Computed values

compound  symmetry  system  functional  remark  result
(Mg, Ge)-codoped w-AlN with Mg on 16.7% and Ge on 16.7% of cation sites  -  no applied stress, one SQS realization with cell contents Al32Mg8Ge8N48  r2SCAN+rVV10  -  mean Bader charge of Al 2.50 e; mean Bader charge of Mg 1.69 e; mean Bader charge of Ge 2.06 e; mean Bader charge of N -2.29 e
P42/nmc HfO2 containing 6.25 cation% W and compensating cation vacancies on 3.12% of the cation sites  -  no applied stress, one SQS realization with cell contents Hf29W2O64  HSE06 on r2SCAN+rVV10 geometries  the same calculation in r2SCAN+rVV10 missed its lab check; the tetragonal cell is distorted, and is tetragonal only on average  energy relative to the polar Pca21 phase 16.5 meV per formula unit
electron-induced dipolar dissociation of gaseous TaCl4I into I⁻ and TaCl4⁺  -  -  B2GP-PLYP-D3(BJ)//ωB97X-D3(BJ)  not checked against measurements  thermochemical threshold energy at 0 K 6.51 eV
PrAlO3 with the perovskite structure  -  R-3c, fully optimized at zero pressure, pseudocubic axes ordered a ≤ b ≤ c, single-domain fixed-cell response at 0 K  PBEsol  -  lowest principal static permittivity 20.9; middle principal static permittivity 20.9; highest principal static permittivity 30.9
amorphous In-Ga-Zn oxide (In:Ga:Zn = 1:1:2)  -  Ga atom (bonded to 4 O at 1.82 to 1.86 Å), defect-free, quenched sample 5  r2SCAN  such values missed their lab check; a learned potential made the glass  quadrupole coupling C_Q of ⁷¹Ga 10.3 MHz; field-gradient asymmetry η 0.82
bilayer of GaSe-type Ga2SSe (Se-Ga-Ga-S from the bottom) on H-MoTe2 in AbA CaaC stacking  -  stacking order: bottom → top, anions: uppercase, in-plane lattices: strained to match  rev-vdW-DF2 with spin-orbit coupling  not checked against measurements  valence band maximum relative to the vacuum above (at K) -5.235 eV; share of the valence band maximum on layer 1 from the bottom 100 %; share of the valence band maximum on layer 2 from the bottom 0.00 %; conduction band minimum relative to the vacuum above (at K) -4.408 eV; share of the conduction band minimum on layer 1 from the bottom 100 %; share of the conduction band minimum on layer 2 from the bottom 0.00 %
pristine monoclinic HfO2(001)  -  etch step NF3(g) → F (on 2 Hf) + NF2 (on 1 Hf) (NF3 breaking its N-F bond), surface unit cell of 1.06 nm²  HSE06-D3(BJ)//r2SCAN+rVV10  not checked against measurements; the surface is metastable, as it has a lower form  activation barrier (from the adsorbed state) 0.43 eV; transition-state energy (relative to the separated reactants) 0.21 eV; reverse barrier 1.36 eV; overall barrier (largest rise from any state to a later one) 0.43 eV
aqueous reaction Si(CH3)3(OSi(CH3)3) + H2O → Si(OH)(CH3)3 + Si(OH)(CH3)3  -  pure water as a continuum only, non-dissociated solutes at 1 mol/L  DLPNO-CCSD(T)/CBS//B3LYP-D4 plus ωB97M-V/SMD solvation  checked against only a few measurements  Gibbs energy of reaction at 25 °C 7.3 kJ/mol
substrate-free Hf0.5Zr0.5O2 film 8 cation layers thick, cut parallel to the (110) plane of the monoclinic P21/c crystal  -  alternating Hf/Zr planes, under -3% in-plane biaxial strain, no adsorbates  HSE06 on r2SCAN+rVV10 geometries  not checked against measurements; the k-mesh can miss a band edge  electron affinity (from the bulk band edge, face with the higher vacuum level) 1.21 eV; electron affinity (from the bulk band edge, face with the lower vacuum level) 1.16 eV
bcc W(110) with 4.4 Cl atoms per nm², deposited at random and annealed  -  mean of 2 samples, 114 Å² surface cell  r2SCAN  not checked against measurements  fraction of reflected electrons that keep their in-plane wavevector 0.61; fraction of electrons reflected into another band 0.25
a-InGaZnO4 (cooling rate 3 K/ps)  -  O atom (bonded to 2 In, 1 Ga and 1 Zn; 3.45 Å from the defect) at interstitial H (charge -1; as H on metal; nearest metals Zn at 1.6 Å, Zn at 1.8 Å, Ga at 2.8 Å, Ga at 3.0 Å and In at 3.1 Å)  LAK on r2SCAN geometries  such values missed their lab check; a learned potential made the glass; usually not the lowest form at this charge  quadrupole coupling C_Q of ¹⁷O 2.24 MHz
Mo(N(CH3)2)4* → Mo(CH3NCH2)(N(CH3)2)3* + H* on Si-precovered Mo(110) (14.3 Si/nm²)  -  1.75 nm² surface supercell  optB88-vdW//rev-vdW-DF2  the same calculation in rev-vdW-DF2 missed its lab check on clean surfaces' barriers; an adsorbed state may be short-lived; the surface itself rearranges  reverse activation barrier from the separately adsorbed products 2.12 eV
interstitial O in amorphous In-Ga-Zn oxide (In:Ga:Zn = 3:1:1)  -  at a site where it rests at charge 0 as a peroxide ion, with O bonded to Zn at 1.97 Å, Ga at 2.04 Å, and O bonded to In at 2.09 Å, In at 2.19 Å  HSE06  a learned potential made the glass; not checked against measurements, and a related check on crystals missed; a single hole may be bound too weakly; one site in one model  effective correlation energy U -1.52 eV
GaN (gallium(III) nitride)  No. 186  Ti on Ga's site at the threading screw (c-type) dislocation, Burgers vector b = [0001], ξ ∥ [0001], most stable core structure found, defect spacing of 10.4 Å along the dislocation line  r2SCAN  this method missed its lab check in Si  binding energy to the dislocation (positive if they attract, charge +1) 0.95 eV
bare Ru(0001) versus amorphous Al2O3 with 7.2 OH per nm²  -  initial uptake of trimethylaluminium after the inhibitor (dimethylamino)trimethylsilane (100 Pa; a full layer wherever it stays), precursor at 10 Pa  transition-state theory on optB88-vdW//r2SCAN+rVV10 (no better than guessing on published processes)  r2SCAN+rVV10 missed its lab check on sticking probabilities; first steps on ideal surfaces, not a film's selectivity; one patch of a glass that a learned potential made; the limits are for a further step that takes 1 s or no time; the slab has a lower form; this approach missed its lab check on selectivity; uptake on Ru(0001) is rough  lower limit of log10 of the uptake rate on Ru(0001) over that on Al2O3 (150 °C) 1.2; upper limit of log10 of the uptake rate on Ru(0001) over that on Al2O3 (150 °C) 2.3
α-cristobalite SiO2 cut along the (101) plane and hydroxylated to 4.9 Q³ Si–OH groups per nm²  -  etch step (*O)Si(OH)3 + H2O(g) → *OH + Si(OH)4(g) (H2O breaking the last Si-O back bond, with a neighbouring group of the surface as the proton's relay; once the site has reacted with 2 H2O), 1.63 nm² supercell  rev-vdW-DF2//r2SCAN+rVV10  r2SCAN+rVV10 missed its lab check on barriers  activation barrier (from the adsorbed state) 1.51 eV; transition-state energy (relative to the separated reactants) 0.80 eV; reverse barrier (from the adsorbed products) 1.24 eV
Ru(0001)-(1×1)-H with H in all fcc hollows  -  O atom (in HO2; bonded to H and O, and to Ru of the surface) of reacted O2 (turned into HO2 (with H from the slab, on Ru)), at a coverage of 0.99/nm²  r2SCAN ΔSCF on r2SCAN+rVV10 geometries  other products may be lower  core-level O 1s binding energy (from the Fermi level, calibrated to one measured line) 532.22 eV
clean Si(001)-(2×1) surface  -  gain peak (mostly the Si-H stretch of SiH bonded to three Si) in the infrared difference spectrum (after less before, reacting groups only, field normal to the surface, 20 cm-1 line width) of the step SiHCl3(g) → SiCl3* + H* (at the two atoms of one dimer (bare Si and bare Si)), 2.4 nm² supercell  r2SCAN+rVV10  not checked against measurements; this method's intensities are noisy on Si and Ge, and weak ones by twofold or more; the product may have lower forms  infrared intensity gained (per cell, as that of one line of the same height) 8.0 km/mol
gas-phase dissociative ionization e⁻ + GaCl(NMe2) → GaCl⁺ + NMe2 + 2 e⁻  -  -  CCSD(T)//ωB97X-D3(BJ)  not checked against measurements  thermochemical threshold energy at 0 K 10.84 eV
anatase TiO2 co-doped with 1 Al on Ti and 1 F on O sites per 8 formula units  -  lowest-energy configuration found, zero stress, space group Cm, ideal anatase axes with a ≤ b  LDA  the same calculation in PBEsol on the r2SCAN+rVV10 structure missed its lab check  optical permittivity along a 6.07; optical permittivity along b 6.28; optical permittivity along c 5.59
amorphous TiO2 with 4.1 OH per nm²  -  reaction O-[C6H11]* + HfCl4 → O-HfCl3* + [C6H11]Cl at a full inhibitor layer of 3-hexyne (bound by hexyne + H* → C6H11*; 2.7 per nm²), 1.46 nm² cell, gas at 10 Pa  transition-state theory on HSE06-D3(BJ)//r2SCAN+rVV10  not checked against measurements; an unconfirmed saddle; one patch of a glass that a learned potential made; with estimated vibrations  log10 of the net rate per site in s⁻¹, ignoring competing reactions (150 °C) -13.1; log10 of the net rate per site in s⁻¹, ignoring competing reactions (250 °C) -8.1; log10 of the net rate per site in s⁻¹, ignoring competing reactions (350 °C) -4.7
*CH3CH → *CH2CH + *H on the Al/Ir-terminated IrAl(110) facet  -  -  r2SCAN+rVV10//rev-vdW-DF2  not checked against measurements  reaction energy (each species adsorbed separately) -0.59 eV
cuprite (dicopper oxide)  -  Cu vacancy defect, charge -1, atom: O with 3 Cu at 1.81 to 1.82 Å, 1.6 Å from the defect  PBEsol ΔSCF on r2SCAN geometries  such values missed their lab check  core-level O 1s binding-energy shift (relative to the perfect crystal) -1.76 eV
sapphire (aluminium oxide)  -  Al-site Fe, charge +1, spin 1, about C1 symmetry, nucleus: O with 1 Fe at 1.87 Å and 3 Al at 1.88 to 2.03 Å, 1.87 Å from the atom with the most spin, the higher in isotropic coupling's size of 2 such  HSE06  -  isotropic ¹⁷O hyperfine coupling a -1.19 MHz; axial ¹⁷O hyperfine coupling b (A∥ = a + 2b) -5.40 MHz; quadrupole coupling eQVzz/h of ¹⁷O -4.90 MHz; field-gradient asymmetry η 0.45; net spin on the atom (in its Voronoi cell) 0.000 electrons; net p spin on the atom (in its PAW sphere) -0.005 electrons
free-standing ZrO2 slab (parent phase: polar orthorhombic Pca21, orientation: (001), cation layers: 6)  -  polarized along c, with F⁻ and H⁺ adsorbed on the positive and negative surfaces respectively, each at a coverage of 1 per 27 Å²  r2SCAN+rVV10  not checked against measurements; sensitive to the arrangement of H; the k-mesh can miss a band edge  electron affinity (from the bulk band edge, polarization's positive face) 2.21 eV; electron affinity (from the bulk band edge, polarization's negative face) 2.43 eV
InGaZnO4 (R3m) with Y on 6.25% of the Ga sites (7.7×10²⁰ cm⁻³)  -  crystal with Ga and Zn in separate layers, periodic array of neutral dopants, at the undoped r2SCAN lattice, no spin-orbit coupling  LAK on r2SCAN geometries  not checked against measurements  dopant scattering potential for electrons (rms matrix element times cell volume, between states 0.60 Å⁻¹ apart and 1.09 eV from the band edge) 45 eV Å³
Mg-doped layered hexagonal ZnO (16.7% of cation sites, layers held flat)  -  film constrained in plane to the (0001) net of the wurtzite phase, equibiaxial strain +2%, alloy modeled by one Zn40Mg8O48 SQS  r2SCAN  not checked against measurements  lattice constant a 3.306 Å; lattice constant c 4.652 Å
neutral aqueous hydrolysis of Si(OH)2F-H at the Si–H bond  -  associative mechanism, in pure water, 3 extra water molecules treated explicitly  ωB97M-V/SMD//B3LYP-D4  this method missed its lab check  electronic energy of the reactant complex relative to the separated reactants -39.7 kJ/mol; electronic energy of the first transition state relative to the separated reactants (Si-O forms and 2 H transfers) 10.8 kJ/mol; electronic energy of the intermediate relative to the separated reactants (adduct) -2.1 kJ/mol; electronic energy of the second transition state relative to the separated reactants (Si-H breaks and H transfer) 36.5 kJ/mol; electronic energy of the product complex relative to the separated reactants -99.0 kJ/mol
a shorted capacitor of wurtzite AlN (0001) between Si-ended CoSi2(001) electrodes  -  8 cation planes thick, fluorite-type CoSi2 strained to fit the film, abrupt single-domain model  r2SCAN+rVV10  not checked against measurements  lower principal strain of the electrode to fit the film (positive if tensile) -2.6 %; higher principal strain of the electrode to fit the film (positive if tensile) 1.2 %
reaction CCHCH2O* + O* → CCHCHO* + OH* on the Co(0001) surface  -  -  RPBE//rev-vdW-DF2  not checked against measurements  reaction energy (each species adsorbed separately) -0.08 eV
bare AlN(10-10)  -  Hf atom (bonded to 4 Cl, and to 2 N of the surface) of intact adsorbed HfCl4, coverage 1.08 per nm²  PBEsol ΔSCF on r2SCAN+rVV10 geometries  not checked against measurements; less sure, as electrons probably drifted into a level that the hole pulls down; less sure for a transition metal in a compound  core-level Hf 4f7/2 binding-energy shift (relative to Hf bonded to 4 Cl in gaseous HfCl4) -1.94 eV
clean C54-TiSi2(001) slab  -  C atom (bonded to 3 H and Al) of intact adsorbed AlMe2Cl, at a coverage of 0.64/nm²  r2SCAN+rVV10  the thin slab distorts; the surface is metastable, as it has a lower form; at best metastable, as a reacted form is lower  bond length C-H 1.09 Å; bond length C-Al 1.96 Å; height above the adsorbate-free surface's top heavy atom 3.6 Å